Relaxed structures from a DFT study of Se on P's site at the P core of the 30° Shockley partial in InP (F-43m)

They can include metastable forms and reference structures, such as a clean host or a free molecule. Learned potentials proposed many of the starting structures, and made any amorphous part.

The defect in the dipole's cell (In288P287Se, net moment 1 μB), relaxed in r2SCAN:
576
Lattice="22.3452 -20.4671 0.9988 21.172 20.4671 -0.9253 0 0 16.707" pbc="T T T"
P 13.007 9.792 -0.406
In 27.551 7.221 -0.254
P 27.516 9.777 -0.254
In 15.438 10.634 -0.274
In 29.91 10.651 -0.338
P 17.897 6.389 -0.229
P 25.145 6.375 -0.195
In 20.317 7.228 -0.192
P 20.287 9.784 -0.205
In 22.701 10.63 -0.2
P 15.467 13.194 -0.247
P 22.703 13.187 -0.158
In 17.892 14.043 -0.169
In 25.11 14.038 -0.193
In 25.22 3.82 -0.136
P 17.963 16.6 -0.073
P 25.139 16.593 -0.107
In 20.387 17.467 -0.05
In 15.833 0.43 0.016
In 22.941 0.415 0.02
P 13.489 -0.459 0.073
In 27.996 -2.978 0.233
In 13.523 -3.013 0.271
P 30.529 -7.228 0.391
P 32.974 -3.74 0.368
In 11.177 -6.543 0.48
In 32.949 -6.319 0.483
P 11.204 -4.033 0.479
P 8.739 -7.275 0.626
In 6.36 -2.997 0.74
In 35.415 -2.926 0.851
P 6.444 -0.44 0.918
In 4.098 0.429 1.009
P 42.954 -0.442 1.107
In 40.561 0.424 1.172
In 6.775 3.848 1.194
P 35.616 -0.395 1.283
P 4.372 2.983 1.257
P 6.924 6.383 1.431
In 35.924 3.886 1.52
P 9.95 -0.631 1.588
P 35.969 6.436 1.559
In 9.368 7.204 1.603
P 11.89 2.906 1.717
P 33.52 3.127 1.69
In 31.146 7.289 1.704
P 31.131 9.834 1.732
In 11.796 10.676 1.662
In 14.308 3.82 1.837
P 14.246 6.38 1.763
P 28.763 6.387 1.828
In 16.673 7.228 1.85
P 16.655 9.786 1.824
In 26.315 10.631 1.841
P 19.185 2.976 1.949
In 28.826 3.827 1.888
P 21.527 6.377 1.903
In 23.939 7.225 1.893
P 23.906 9.781 1.885
In 19.077 10.633 1.882
P 19.092 13.191 1.923
P 26.309 13.187 1.881
In 21.507 14.044 1.939
P 31.262 -0.454 1.977
P 26.428 2.97 1.956
In 21.598 3.822 1.966
P 21.564 16.602 2.035
In 23.977 17.465 2.007
P 24.176 -0.441 2.105
In 12.212 0.37 2.11
In 19.341 0.425 2.123
In 26.576 0.416 2.069
P 16.94 -0.426 2.165
P 19.527 -17.483 2.302
In 21.931 -16.618 2.256
P 22.003 -14.061 2.338
In 24.414 -13.206 2.34
In 21.993 -6.391 2.335
P 21.928 -3.837 2.256
In 17.092 -2.98 2.286
In 24.341 -2.992 2.266
In 33.506 0.661 2.333
In 17.198 -13.192 2.398
P 17.202 -10.638 2.423
P 24.444 -10.649 2.371
In 19.608 -9.792 2.374
In 26.863 -9.804 2.417
P 19.583 -7.237 2.351
P 26.856 -7.247 2.383
In 14.748 -6.396 2.437
P 14.697 -3.84 2.383
P 29.232 -3.838 2.354
In 31.651 -2.95 2.393
In 29.278 -6.394 2.459
In 9.962 -3.051 2.481
P 31.727 -10.688 2.562
In 12.375 -9.816 2.563
P 12.356 -7.267 2.6
P 34.162 -7.218 2.6
In 7.536 -6.419 2.723
In 36.598 -6.397 2.829
P 7.561 -3.869 2.793
P 36.656 -3.839 2.921
In 39.103 -3.009 3.021
In 7.925 0.191 2.957
P 2.964 -0.439 3.11
P 39.366 -0.46 3.242
In 0.577 0.432 3.164
In 36.976 0.373 3.353
Se 8.132 2.952 3.424
P 37.096 2.957 3.573
P 10.59 6.343 3.736
In 34.774 7.269 3.663
In 10.756 3.79 3.789
In 32.379 3.987 3.806
P 32.344 6.515 3.795
In 13.022 7.231 3.835
P 13.01 9.799 3.773
In 29.926 10.66 3.832
In 27.557 7.237 3.918
P 27.525 9.793 3.92
In 15.438 10.643 3.903
P 15.456 13.204 3.931
P 15.529 2.969 3.966
P 30.035 2.968 3.963
In 17.957 3.817 4.023
In 25.219 3.823 4.036
P 17.89 6.375 3.95
P 25.152 6.379 3.979
In 20.311 7.222 3.986
P 20.287 9.78 3.971
In 22.702 10.632 3.977
P 22.712 13.191 4.018
In 17.882 14.044 4.013
In 25.122 14.047 3.983
In 30.122 0.388 4.105
P 22.816 2.97 4.061
P 17.942 16.601 4.117
P 25.177 16.609 4.073
In 20.362 17.465 4.132
P 27.732 -0.451 4.194
P 20.581 -0.437 4.195
In 15.661 0.419 4.221
In 22.975 0.419 4.182
P 23.124 -17.475 4.345
In 20.717 -2.989 4.337
P 13.226 -0.439 4.336
In 18.313 -16.629 4.399
In 25.535 -16.599 4.353
P 25.62 -14.047 4.438
In 20.793 -13.207 4.432
P 23.208 -7.242 4.431
In 18.376 -6.394 4.441
P 18.316 -3.84 4.365
P 25.564 -3.846 4.373
In 27.983 -2.993 4.417
P 18.388 -14.066 4.473
In 28.039 -13.204 4.501
P 20.812 -10.648 4.46
P 28.091 -10.645 4.518
In 16 -9.797 4.521
In 23.224 -9.799 4.456
P 15.974 -7.246 4.506
In 25.626 -6.4 4.46
P 32.988 -3.728 4.542
In 13.472 -2.992 4.46
P 13.602 -10.656 4.617
In 30.519 -9.793 4.629
P 30.533 -7.222 4.567
In 11.119 -6.363 4.667
In 32.953 -6.31 4.659
P 11.059 -3.779 4.678
P 8.735 -7.256 4.798
In 6.417 -3.005 4.926
In 35.455 -2.969 5.022
P 6.631 -0.434 5.096
In 33.592 0.654 5.131
In 4.221 0.424 5.18
P 42.877 -0.441 5.299
In 40.487 0.427 5.376
P 4.42 2.988 5.428
P 35.837 -0.472 5.486
In 6.809 3.893 5.617
P 6.93 6.428 5.601
In 35.951 3.893 5.678
P 35.978 6.441 5.738
In 9.376 7.224 5.807
In 11.799 10.683 5.843
P 33.563 3.104 5.863
P 14.236 6.364 5.947
In 31.14 7.297 5.902
P 31.129 9.84 5.912
P 11.865 2.886 5.962
In 14.304 3.799 6.04
In 28.815 3.832 6.029
P 28.757 6.391 6
In 16.666 7.22 6.026
P 16.651 9.78 5.998
In 26.313 10.621 6.018
P 19.194 2.975 6.123
P 26.419 2.97 6.129
In 21.606 3.821 6.141
P 21.529 6.376 6.078
In 23.941 7.221 6.067
P 23.904 9.777 6.061
In 19.074 10.627 6.057
P 19.093 13.185 6.095
P 26.3 13.175 6.062
In 21.508 14.043 6.111
P 31.468 -0.381 6.18
P 21.565 16.601 6.202
In 23.973 17.474 6.171
P 16.975 -0.439 6.264
P 24.151 -0.446 6.294
In 19.367 0.424 6.259
In 26.54 0.416 6.268
In 21.914 -16.613 6.437
P 21.926 -3.839 6.439
In 17.104 -2.992 6.443
In 24.338 -2.995 6.447
P 19.507 -17.481 6.48
P 21.997 -14.056 6.516
In 24.407 -13.193 6.529
P 24.444 -10.638 6.549
P 19.583 -7.238 6.534
In 21.993 -6.393 6.516
P 14.714 -3.861 6.517
P 29.259 -3.814 6.528
In 12.093 0.372 6.524
In 17.206 -13.189 6.574
P 17.204 -10.636 6.605
In 19.61 -9.792 6.554
In 26.866 -9.793 6.598
P 26.866 -7.235 6.56
In 14.76 -6.416 6.596
In 29.29 -6.375 6.635
In 31.681 -2.904 6.569
P 31.73 -10.675 6.739
In 12.377 -9.83 6.7
P 12.364 -7.283 6.692
P 34.161 -7.213 6.777
In 7.53 -6.454 6.908
In 9.929 -3.106 6.9
In 36.596 -6.399 7.02
P 7.529 -3.906 7.007
P 36.644 -3.843 7.13
In 39.082 -2.993 7.211
P 2.962 -0.429 7.234
In 0.576 0.436 7.303
In 7.66 0.43 7.275
P 39.305 -0.441 7.466
In 36.914 0.453 7.607
P 8.098 2.953 7.614
P 9.924 -0.631 7.736
P 37.096 3.008 7.764
In 34.763 7.274 7.839
P 10.58 6.331 7.917
P 13.008 9.794 7.95
In 10.57 3.757 7.965
In 32.364 3.902 7.954
P 32.353 6.456 7.962
In 13.007 7.224 8.014
In 29.911 10.641 8.014
P 15.567 2.974 8.147
P 29.998 3.001 8.129
P 17.899 6.389 8.126
In 27.552 7.219 8.098
P 20.287 9.783 8.149
P 27.515 9.775 8.099
In 15.438 10.634 8.08
P 15.466 13.194 8.107
In 30.177 0.454 8.21
P 22.815 2.968 8.241
In 17.98 3.836 8.197
In 25.221 3.819 8.217
P 25.145 6.374 8.158
In 20.319 7.228 8.162
In 22.701 10.629 8.153
P 22.7 13.185 8.195
In 17.89 14.042 8.186
In 25.107 14.034 8.161
P 25.129 16.59 8.248
P 27.784 -0.434 8.341
P 17.958 16.599 8.282
In 20.38 17.467 8.307
P 20.546 -0.434 8.379
In 15.863 0.435 8.368
In 22.948 0.414 8.37
P 23.125 -17.473 8.512
In 25.541 -16.605 8.523
P 18.302 -3.836 8.545
P 25.577 -3.837 8.549
In 20.706 -2.986 8.515
P 13.524 -0.488 8.452
In 18.325 -16.617 8.586
P 25.627 -14.049 8.61
In 20.796 -13.203 8.614
P 20.818 -10.645 8.639
In 23.229 -9.794 8.638
P 23.215 -7.238 8.609
In 18.367 -6.392 8.62
In 25.633 -6.393 8.636
In 13.552 -3.044 8.63
In 27.996 -2.978 8.586
P 18.391 -14.057 8.654
In 28.048 -13.197 8.696
P 28.089 -10.639 8.699
In 15.987 -9.799 8.699
P 15.961 -7.244 8.688
P 30.529 -7.221 8.745
P 32.974 -3.737 8.722
P 13.579 -10.639 8.794
In 30.518 -9.791 8.81
In 11.181 -6.572 8.83
In 32.95 -6.315 8.838
P 11.229 -4.056 8.831
P 8.74 -7.285 8.977
In 6.348 -3.012 9.103
In 35.415 -2.925 9.205
P 6.385 -0.448 9.273
In 4.052 0.468 9.372
P 42.938 -0.441 9.475
In 40.55 0.426 9.532
P 35.617 -0.394 9.637
P 4.405 3.005 9.611
In 6.858 3.833 9.693
P 6.923 6.391 9.786
In 35.923 3.885 9.875
P 35.969 6.436 9.914
P 9.98 -0.642 9.984
P 33.519 3.127 10.044
In 9.359 7.217 9.979
In 11.797 10.679 10.02
P 11.899 2.922 10.076
P 14.249 6.385 10.118
In 31.146 7.285 10.057
P 31.132 9.83 10.085
In 14.311 3.828 10.199
In 28.826 3.826 10.242
P 28.763 6.385 10.181
In 16.675 7.231 10.205
In 23.941 7.225 10.247
P 16.656 9.788 10.178
P 23.907 9.781 10.238
In 19.078 10.634 10.236
In 26.315 10.627 10.195
P 26.309 13.183 10.233
P 31.261 -0.452 10.332
P 19.193 2.977 10.305
P 26.428 2.969 10.31
In 21.604 3.824 10.32
P 21.529 6.379 10.257
P 19.092 13.192 10.276
In 21.508 14.044 10.294
In 26.576 0.416 10.422
P 21.563 16.602 10.389
In 23.974 17.467 10.362
P 16.969 -0.431 10.508
P 24.177 -0.441 10.459
In 12.258 0.402 10.457
In 19.363 0.426 10.471
In 21.927 -16.615 10.615
P 21.93 -3.836 10.611
In 17.11 -2.985 10.637
In 24.342 -2.992 10.62
P 19.522 -17.481 10.657
P 22.002 -14.058 10.695
In 24.415 -13.204 10.706
P 24.443 -10.647 10.729
In 19.608 -9.792 10.729
P 19.584 -7.237 10.707
P 26.855 -7.242 10.74
In 21.995 -6.391 10.69
P 14.721 -3.858 10.738
P 29.231 -3.836 10.709
In 31.651 -2.948 10.747
In 33.505 0.662 10.688
In 17.198 -13.192 10.753
P 17.202 -10.639 10.779
In 26.861 -9.798 10.78
In 14.759 -6.413 10.788
In 29.277 -6.391 10.815
In 9.971 -3.113 10.818
P 31.728 -10.678 10.917
In 12.379 -9.831 10.913
P 12.367 -7.285 10.946
P 34.163 -7.215 10.954
In 7.539 -6.438 11.075
P 7.565 -3.886 11.137
In 36.598 -6.396 11.183
In 7.835 0.416 11.191
P 36.655 -3.838 11.276
In 39.102 -3.008 11.377
P 2.959 -0.44 11.471
In 0.574 0.436 11.527
P 39.362 -0.46 11.603
In 36.973 0.374 11.71
P 8.149 2.923 11.748
P 37.094 2.958 11.928
In 34.773 7.268 12.019
In 10.608 3.733 12.109
P 10.589 6.317 12.08
P 13.008 9.792 12.126
In 32.378 3.988 12.161
P 32.344 6.516 12.151
In 13.007 7.22 12.188
In 29.927 10.656 12.186
P 15.538 2.973 12.319
P 30.035 2.968 12.318
P 17.894 6.379 12.304
P 25.153 6.38 12.333
In 20.314 7.225 12.34
In 27.558 7.237 12.271
P 20.29 9.783 12.325
P 27.526 9.792 12.274
In 15.435 10.641 12.257
In 22.704 10.634 12.33
P 15.456 13.203 12.284
In 25.127 14.049 12.337
P 22.818 2.971 12.416
In 17.962 3.822 12.377
In 25.22 3.823 12.391
P 22.717 13.193 12.37
In 17.882 14.043 12.367
P 25.19 16.611 12.418
P 27.731 -0.451 12.549
In 22.978 0.419 12.538
In 30.121 0.389 12.46
P 17.943 16.6 12.471
In 20.364 17.464 12.487
P 13.284 -0.446 12.644
P 20.584 -0.436 12.553
In 15.699 0.425 12.558
P 23.127 -17.473 12.697
In 25.547 -16.611 12.707
P 18.319 -3.84 12.725
P 25.563 -3.844 12.73
In 20.72 -2.987 12.693
In 18.311 -16.627 12.754
P 18.386 -14.064 12.829
P 25.628 -14.054 12.795
In 20.792 -13.206 12.788
P 20.811 -10.647 12.817
In 23.224 -9.798 12.813
P 23.207 -7.241 12.788
In 18.377 -6.393 12.797
In 25.625 -6.398 12.817
In 13.488 -2.999 12.803
In 27.982 -2.992 12.772
In 28.053 -13.21 12.867
P 28.092 -10.648 12.875
In 16 -9.799 12.878
P 15.976 -7.247 12.867
P 30.533 -7.22 12.922
P 32.988 -3.728 12.896
P 13.602 -10.657 12.975
In 30.518 -9.791 12.986
In 11.128 -6.383 13.007
In 32.953 -6.31 13.013
P 11.081 -3.805 13.004
P 8.738 -7.26 13.152
In 6.435 -3.004 13.268
In 35.454 -2.969 13.377
P 6.716 -0.442 13.366
In 4.283 0.422 13.502
In 33.59 0.654 13.486
P 42.879 -0.444 13.659
In 40.489 0.427 13.733
P 35.834 -0.472 13.842
P 4.445 2.98 13.775
In 6.888 3.803 13.827
P 6.937 6.37 13.947
In 35.95 3.895 14.034
P 35.977 6.443 14.096
In 9.367 7.208 14.138
P 33.563 3.105 14.218
In 11.797 10.677 14.193
P 11.86 2.898 14.267
P 14.239 6.368 14.295
In 31.139 7.3 14.257
P 31.128 9.843 14.269
In 14.283 3.803 14.38
In 28.815 3.833 14.384
P 21.53 6.377 14.432
P 28.757 6.392 14.355
In 16.666 7.224 14.378
In 23.941 7.222 14.421
P 16.653 9.783 14.351
P 23.905 9.778 14.415
In 19.076 10.63 14.41
In 26.313 10.623 14.372
P 19.097 13.188 14.448
P 26.303 13.176 14.416
P 31.467 -0.382 14.535
P 19.193 2.977 14.478
P 26.419 2.971 14.484
In 21.605 3.822 14.496
In 21.512 14.044 14.464
In 23.987 17.472 14.518
P 16.974 -0.433 14.624
In 19.366 0.426 14.616
In 26.538 0.417 14.624
P 21.575 16.603 14.553
P 24.149 -0.444 14.652
P 19.508 -17.481 14.833
In 21.915 -16.615 14.787
P 21.924 -3.837 14.797
In 17.098 -2.986 14.797
In 24.336 -2.993 14.803
In 12.084 0.373 14.772
P 21.999 -14.057 14.87
In 17.204 -13.187 14.93
In 24.412 -13.199 14.878
P 24.445 -10.642 14.904
In 19.608 -9.79 14.91
P 19.581 -7.235 14.892
P 26.866 -7.237 14.915
In 21.991 -6.391 14.872
P 14.707 -3.853 14.878
P 29.258 -3.815 14.882
In 31.68 -2.905 14.923
P 17.202 -10.634 14.964
In 26.867 -9.796 14.952
In 14.755 -6.407 14.951
In 29.29 -6.377 14.99
P 31.73 -10.685 15.09
In 12.376 -9.823 15.057
P 12.361 -7.277 15.051
P 34.161 -7.217 15.13
In 9.944 -3.096 15.205
In 7.532 -6.446 15.262
In 36.595 -6.4 15.372
P 7.541 -3.904 15.352
P 36.645 -3.844 15.483
In 39.083 -2.994 15.565
P 3.008 -0.432 15.561
In 0.612 0.431 15.644
In 7.726 0.393 15.59
P 39.305 -0.442 15.82
P 10.005 -0.64 15.925
P 8.11 2.934 15.939
In 36.914 0.453 15.962
P 37.097 3.008 16.117
In 34.761 7.281 16.195
In 10.576 3.74 16.289
In 32.364 3.905 16.308
P 10.584 6.319 16.254
P 32.352 6.458 16.316
In 13.006 7.221 16.361
P 15.557 2.974 16.489
P 29.998 3.002 16.483
In 17.968 3.836 16.549
In 30.176 0.455 16.564
P 22.813 2.968 16.596
P 20.537 -0.432 16.74
P 27.784 -0.434 16.695
P 23.129 -17.478 16.86
In 18.326 -16.618 16.939
In 25.545 -16.619 16.85
P 18.293 -3.83 16.903
P 25.577 -3.838 16.903
In 20.699 -2.984 16.871
P 18.391 -14.058 17.008
P 25.632 -14.061 16.959
In 20.796 -13.204 16.965
In 28.058 -13.219 17.022
P 28.093 -10.657 17.048
P 20.818 -10.646 16.992
In 23.229 -9.795 16.989
P 15.954 -7.235 17.046
P 23.215 -7.239 16.962
In 18.36 -6.387 16.976
In 25.632 -6.393 16.99
In 15.983 -9.791 17.055
P 13.576 -10.631 17.152
In 30.519 -9.8 17.157
